AlMe3 adsorbed on bare α-Al2O3(1-102), coverage 0.82 × 10¹⁴ cm⁻², molecular state
functional: rev-vdW-DF2//r2SCAN+rVV10
remark: not checked against measurements; counts from the monomer, though the vapour can be largely dimers
binding energy to the surface (negative if bound): -2.27 eV

a-SiO<sub>2</sub> with an OH site density of 4.1 sites/nm², reaction Mo(cht)(CO)3 → Mo(cht)(CO)2* + CO (Mo(cht)(CO)3 = tricarbonyl(cycloheptatriene)molybdenum) at a full inhibitor layer of acetic acid (bound by AcOH + OH* → C2H3O2* + H2O; 3.4 per nm²), less one molecule per cell,, 1.45 nm² periodic slab, gas held at 10 Pa
functional: transition-state theory on r2SCAN+rVV10
remark: not checked against measurements; from a constrained structure, not a true saddle; one patch of a glass that a learned potential made; the slab has a lower form; with estimated vibrations
log10(A / s⁻¹) for the reaction from the adsorbed state at 250 °C: 12.8
log k (base 10, k in s⁻¹) for the surface reaction from the adsorbed state at 250 °C: -8.0

neutral P atom interacting with a neutral Ir atom in vacuum, lowest-lying electronic state obtained
functional: scalar-relativistic r2SCAN
HOMO eigenvalue at an interatomic distance of 2 Å: -5.11 eV

amorphous oxide with a metal composition of In:Ga:Zn = 1:2:1, O atom (bonded to 1 In, 2 Ga and 1 Zn at 1.88 to 2.23 Å), defect-free quenched configuration #4
functional: r2SCAN with semicore states
remark: such values missed their lab check; a learned potential made the glass
nuclear quadrupole coupling constant C_Q of ¹⁷O: 1.13 MHz

normal C-C bond near the interface between SiO<sub>2</sub> and the polar faces of 4H-SiC (model 4), 1.1 Å into the 4H-SiC from interface 1, the Si face, (0001), of 4H-SiC against SiO2, at a site bonded to 1 C + 3 Si
functional: TASK
remark: one site in one model; shallow levels aren't counted
stable charge state across the 4H-SiC band gap: 0.00 e

BaOs<sub>4</sub>Sb<sub>12</sub> skutterudite, crystal structure from r2SCAN
functional: LAK + Boltzmann transport with a constant mean free path
remark: not checked against measurements
Δρ<sub>⊥</sub>/ρ<sub>0</sub> (orbital, averaged over three axes, Bλ = 100 T·nm): 5.8 %
Δρ<sub>⊥</sub>/ρ<sub>0</sub> (orbital, averaged over three axes, Bλ = 1000 T·nm): 100 %
three-axis-averaged longitudinal orbital magnetoresistance at Bλ = 100 T·nm: 2.5 %
three-axis-averaged longitudinal orbital magnetoresistance at Bλ = 1000 T·nm: 33 %

monoclinic Ga<sub>2</sub>O<sub>3</sub>, gallium vacancy (VGa), charge 0, spin 1/2, on the Ga site with 4 O at a mean 1.84 Å, about C1 symmetry, nucleus: O with 1 O at 1.31 Å and 1 Ga at 2.20 Å, with the most spin
functional: DD-PBE0 on HSE06 geometries
remark: this charge is never the stable one
isotropic part of the ¹⁷O hyperfine tensor: -53.2 MHz
b(¹⁷O) in A∥ = a + 2b: -103 MHz
¹⁷O quadrupolar coupling constant C<sub>Q</sub>: 16.3 MHz
Voronoi atomic spin population ρ: 0.595 electrons

gaseous ScCl2(SMe)⁻, doublet, anion of: dichloro(methanethiolato)scandium
functional: ωB97X-D3(BJ)
vibrational zero-point energy: 1.108 eV
harmonic frequency of the softest vibrational mode: 29 cm⁻¹
highest vibrational frequency in the harmonic approximation: 3130 cm⁻¹

Si [Fd-3m, No. 227], interstitial nickel at an extrinsic stacking fault (ESF) on the (111) plane, q = 0, with respect to the lowest-energy site in the bulk
functional: r2SCAN (VASP)
remark: not checked against measurements
site energy ΔE for 6-fold Si coordination, 0.1 Å from the central plane of the planar defect: -0.020 eV
site energy ΔE for 6-fold Si coordination, 1.7 Å from the central plane of the planar defect: -0.118 eV
site energy ΔE for 2-fold Si coordination, 3.1 Å from the central plane of the planar defect: -0.337 eV
site energy ΔE for 6-fold Si coordination, 12.5 Å from the central plane of the planar defect: 0.000 eV

L21 MgNi<sub>2</sub>Sn, J ∥ [10-1] on (111), single crystal, Fuchs-Sondheimer-type diffuse surfaces with p = 0
functional: r2SCAN + a Boltzmann size-effect model
remark: not checked against measurements; its bulk resistivity comes from a calculation that missed its lab check
thin-film resistivity at 295 K and 5 nm thickness: 17.3 μΩ-cm
thin-film resistivity at 295 K and 10 nm thickness: 13.1 μΩ-cm
thin-film resistivity at 295 K and 20 nm thickness: 10.8 μΩ-cm

oxidation of the Si–Si bond in the silicon cluster model Si(SiH<sub>3</sub>)F<sub>2</sub>-SiH<sub>3</sub> by HO<sub>2</sub>⁻ in aqueous solution, stepwise oxidation mechanism, 3 additional explicit waters, etchant concentration 1 mol/L
functional: ωB97M-V/C-PCM//B3LYP-D4
remark: this method missed its lab check
Gibbs energy of the fourth transition state relative to the separated reactants (Si-O forms, Si-Si breaks, O-O breaks and H transfer, 25 °C): -25.2 kJ/mol
G<sub>rel</sub> of the product complex (25 °C, reference: infinitely separated reactants): -604.1 kJ/mol

HCN adsorbed on Al-terminated RuAl(100)
functional: detailed balance with unit sticking on r2SCAN+rVV10//rev-vdW-DF2
remark: the same calculation in rev-vdW-DF2 missed its lab check on binding energies
log₁₀ of the desorption rate coefficient in s⁻¹ at 200 °C: 0.3
log₁₀ of the desorption rate coefficient in s⁻¹ at 300 °C: 3.3
log₁₀ of the desorption rate coefficient in s⁻¹ at 400 °C: 5.3

SiPh(OMe)3 adsorbed on amorphous Si3N4 with 4.3 NH2 and 4.3 NH per nm², coverage 0.43 per nm², intact
functional: r2SCAN+rVV10
remark: not checked against measurements; one small patch, and a learned potential made the glass; the surface is metastable, as it has a lower form
binding energy to the surface (negative if bound): -1.05 eV

the gas-phase reaction Ru(EtCp)(dmpd) + Si(OH)4 → Ru(OSi(OH)3)(dmpd) + EtCpH, second reactant: a molecular model of a silanol, in a model with no Si-H; surface modeled: silica; EtCpH: 1-ethylcyclopentadiene, dmpd: 2,4-dimethylpentadienyl
functional: PW6B95-D3(BJ)//ωB97X-D3(BJ)
remark: not checked against measurements; the new group bends back onto the metal, which a surface may not allow
Δ<sub>r</sub>H(298 K): 189.4 kJ/mol

gaseous Ni(PMe3), name: (trimethylphosphine)nickel
functional: ωB97M-V//ωB97X-D3(BJ)
Ni 3d AO contribution to the excess-electron MO (fragmented anion): 98 %
RMS radius of the excess-electron orbital in the fragmented anion: 0.8 Å

neutral Li atom interacting with a neutral Ti atom in vacuum, state: lowest found, energy reference: free atoms
functional: scalar-relativistic Hartree-Fock
remark: not checked against measurements
interatomic potential energy U(r) at r = 0.07 Å: 8454.9 eV
interatomic potential energy U(r) at r = 0.1 Å: 5015.4 eV
interatomic potential energy U(r) at r = 0.125 Å: 3543.0 eV
interatomic potential energy U(r) at r = 0.15 Å: 2636.9 eV
interatomic potential energy U(r) at r = 0.2 Å: 1601.6 eV
interatomic potential energy U(r) at r = 0.25 Å: 1035.5 eV

bond scission of adsorbed CH<sub>3</sub>C(O)O that gives CH<sub>2</sub>C(O)O* and H* on rhodium (111)
functional: r2SCAN+rVV10//rev-vdW-DF2
remark: not checked against measurements; the slab's lower magnetic state isn't used
ΔE of reaction with adsorbates at infinite separation: 0.23 eV

TiC [Fm-3m], Zn migration by the vacancy mechanism, on C's site, paired with a vacancy of C, rich limits set by the pure elements or spontaneous vacancies, ignoring other compounds
functional: PBEsol on r2SCAN geometries
remark: the same calculation in r2SCAN missed its lab check; diffusion in real samples may be far faster
E<sub>a</sub> for diffusion, equilibrium c<sub>v</sub>, Ti-rich: 2.71 eV
E<sub>a</sub> for diffusion, equilibrium c<sub>v</sub>, C-rich: 3.38 eV

an extra Tl atom in hydrogenated amorphous silicon carbonitride (SiCN:H) with 39% H, Fermi level at mid-gap
functional: r²SCAN
remark: not checked against measurements; the glass is a bond-switching model
ground-state charge state: 1 e

tetragonal (P42/nmc) phase of ZrO<sub>2</sub> doped with Ba on 3.12% of cation sites, with 1.56% of the O sites vacant for charge compensation, coherent with the (111) plane of the polar phase at +3% biaxial strain, in its own most stable orientation, one SQS supercell (Zr<sub>31</sub>BaO<sub>63</sub>)
functional: LDA
remark: the same calculation in r2SCAN+rVV10 missed its lab check; the tetragonal cell is distorted, and is tetragonal only on average
total energy relative to the ferroelectric orthorhombic (Pca2_1) film: -7.4 meV per formula unit

InGaZnO<sub>4</sub> (amorphous, initially bare) after HCl adsorption to a surface coverage of 12.0 per square nanometer, 1.16 nm² surface cell
functional: r2SCAN+rVV10
remark: a rebuilt layer, which a real surface needn't reach; one patch of a glass that a learned potential made
highest occupied energy level in the top half of the slab with respect to vacuum: -7.91 eV
LUMO level of the upper half of the slab relative to vacuum: -4.67 eV

reaction in water of the HF<sub>2</sub>⁻ anion with the silicon nitride model compound Si(NH<sub>2</sub>)<sub>2</sub>F-NHSiH<sub>3</sub> to break the Si–N bond, explicit solvation by 3 further H2O, 1 mol/L etchant, second pathway other than the lowest identified, proceeding associatively
functional: DLPNO-CCSD(T)/CBS//B3LYP-D4 plus ωB97M-V/SMD solvation
remark: this method missed its lab check; ωB97M-V's Si-N barriers are far below those from measured etch rates
Gibbs energy of activation at 25 °C taken as the largest increase from the reactants or any preceding minimum: 74.6 kJ/mol

outward diffusion of H at the Si-terminated MnP-type RhSi(011) surface, axes b < a < c, 1.3 H atoms/nm², from its most stable site up to 2.15 Å deep to that on the surface, no tunneling
functional: rev-vdW-DF2 + harmonic transition-state theory
remark: not checked against measurements
decadic logarithm of the 200 °C rate coefficient in s⁻¹: 10.3
decadic logarithm of the 300 °C rate coefficient in s⁻¹: 10.8
decadic logarithm of the 400 °C rate coefficient in s⁻¹: 11.2

amorphous In-Ga oxide (In:Ga = 1:1), In atom (bonded to 6 O; to 5 O without the defect; 2.70 Å from the defect) at interstitial H (charge +1; as a hydroxyl; nearest metals In at 2.7 Å, Ga at 2.7 Å, In at 2.7 Å, Ga at 2.8 Å and In at 2.9 Å)
functional: r²SCAN
remark: not checked against measurements; a learned potential made the glass; includes a lasting rearrangement of the glass; without the cell's charged background, about 0.2 eV higher per unit of positive charge; with the core hole its sign may differ
initial-state In 1s core-level shift (CLS) from the mean In binding energy in the defect-free film: 0.10 eV
change in the atom's initial-state In 1s binding energy on introducing the defect: 0.25 eV

Mo(110), with half a layer of O in threefold hollows (2×1), F atom (bonded to Si; F-Si 1.61 Å) of intact adsorbed SiF4, coverage 0.89 per nm²
functional: RPBE ΔSCF on r2SCAN+rVV10 geometries
remark: its lab check passed, but had no case like this; partly dissociated, with a bond stretched by over 18%; at best metastable, as a reacted form is lower
F 1s XPS peak position on a Fermi-referenced binding-energy scale calibrated with one measured line: 685.44 eV

subsurface interstitial H under the Ru(0001) surface, the most weakly bound atom of an adsorbed layer of 15.7 H atoms/nm² (9 per cell), with the others left on the surface, most stable site up to 2.15 Å deep
functional: r2SCAN+rVV10 on rescaled rev-vdW-DF2 geometries
remark: the same calculation in rev-vdW-DF2 missed its lab check on pure metals
E<sub>rel</sub> with respect to H_ads: 0.92 eV

amorphous In-Ga-Zn oxide (In:Ga:Zn = 2:1:1), O atom (bonded to 3 In; 3.04 Å from the defect) at interstitial H (charge -1; as H on metal; nearest metals In at 1.9 Å, In at 1.9 Å, In at 2.9 Å, Zn at 3.3 Å and Ga at 3.4 Å)
functional: HSE06 on r2SCAN geometries
remark: such values missed their lab check; a learned potential made the glass; usually not the lowest form at this charge
nuclear quadrupole coupling constant C_Q of ¹⁷O: 4.31 MHz

SiHCl3 adsorbed on Si-terminated IrSi(011) (axes b < a < c)
functional: rev-vdW-DF2
longest Cl-Si bond length in the adsorbate: 2.05 Å
internal Si-H bond length of the adsorbate: 1.51 Å

an adlayer of atomic F on Si-terminated tetragonal WSi2(112), 1.24 nm² cell
functional: optB88-vdW//rev-vdW-DF2
remark: not checked against measurements; the surface itself rearranges; may be far too high, as forms that rebuild the surface were set aside
adlayer formation energy per adsorbate at 19.3/nm², with gas-phase F<sub>2</sub> as the reference state: -3.82 eV
adlayer formation energy per adsorbate at 23.3/nm², with gas-phase F<sub>2</sub> as the reference state: -3.65 eV

Al3Sc [Pm-3m], free-standing 3.06 nm thick (100) film, 15 atomic layers, both faces Al-terminated, 300 K, current along [010], by projection on atomic spheres
functional: r²SCAN
G<sub>layer</sub>/G<sub>total</sub> (ballistic, layer 1 from the top, Al): 4.0 %
G<sub>layer</sub>/G<sub>total</sub> (ballistic, layer 2 from the top, Al/Sc): 10.3 %
G<sub>layer</sub>/G<sub>total</sub> (ballistic, layer 3 from the top, Al): 2.6 %
G<sub>layer</sub>/G<sub>total</sub> (ballistic, layer 4 from the top, Al/Sc): 10.1 %
G<sub>layer</sub>/G<sub>total</sub> (ballistic, layer 5 from the top, Al): 3.1 %
G<sub>layer</sub>/G<sub>total</sub> (ballistic, layer 6 from the top, Al/Sc): 11.2 %

insertion reaction TiCl<sub>4</sub> + SiCl<sub>2</sub> → Ti(SiCl<sub>3</sub>)Cl<sub>3</sub> in the gas phase
functional: transition-state theory with Eckart tunneling on PBE0-D3(BJ)//ωB97X-D3(BJ)
remark: the same calculation in ωB97M-V missed its lab check on rates; a lower saddle may exist; overstated, as the saddle lies below the reactants; may be far slower at low pressure
decadic logarithm of the reaction rate constant in cm³ per molecule per second at 100 °C in the high-pressure limit: -12.4
decadic logarithm of the reaction rate constant in cm³ per molecule per second at 200 °C in the high-pressure limit: -12.8
decadic logarithm of the reaction rate constant in cm³ per molecule per second at 300 °C in the high-pressure limit: -13.0
decadic logarithm of the reaction rate constant in cm³ per molecule per second at 400 °C in the high-pressure limit: -13.1

cluster of 2 In atoms on the bare AlN(10-10) surface, lowest-energy geometry found, no chemical reaction with the support
functional: r2SCAN+rVV10
remark: this method missed its lab check
energy per atom to break the cluster up completely into isolated adatoms on the surface: 0.09 eV
binding energy of one atom to the rest of the adsorbed cluster, relative to an isolated adatom (positive if bound): 0.17 eV
average energy per atom needed to remove all atoms of the cluster from the surface to vacuum as free atoms: 2.28 eV